Calculated properties

MgAlCrS₄ (magnesium aluminum chromium sulfide) in Imma, temp. 600 K by DFT-r2SCAN → lattice thermal conductivity κ_L in the a direction 6.3 W m-1 K-1, lattice thermal conductivity along the b axis 7.5 W m-1 K-1, lattice thermal conductivity along the c axis 6.8 W m-1 K-1
Rh₂Al₉ intermetallic in P2₁/c, temp. 300 K by DFT-r2SCAN (remark: metallic, and in good metals electrons carry most of the heat; the lattice part leaves out scattering by electrons, so may be too high) → lattice thermal conductivity (k_L) 2.4 W m-1 K-1, lattice thermal conductivity κ_pure of isotopically pure material 2.4 W m-1 K-1, lattice thermal conductivity at a crystallite size of 100 nm 1.9 W m-1 K-1, lattice contribution to the thermal diffusivity 1.1 mm²/s, isochoric heat capacity per unit volume 2.32 MJ/(m³ K), heat-capacity-weighted anharmonic phonon linewidth as a percentage of frequency 3.3